Calculated properties

Task: estimate the r2SCAN+rVV10 result for AlB2N3 (space group Cm) (at 7.5 GPa).
Answer: largest B–ligand distance in the first coordination shell 1.474 Å and (V − V0)/V0 -3.754 %